Calculated properties

At the r2SCAN+rVV10 level, BaPdS2 (010) deposited on CuInSe2 (101), coincidence cell 2 shows a work per unit area to separate the interface into two free surfaces of 0.669 J/m^2, a shortest film–substrate distance of 2.20 Å and an interfacial dipole energy of -1.80 eV.